We ran r2SCAN+D3(BJ) on a 2D slab of Hf2SnSe6 (C2/m, No. 12) (number of layers: 1) and found that its cleaving energy is 0.31 J m-2.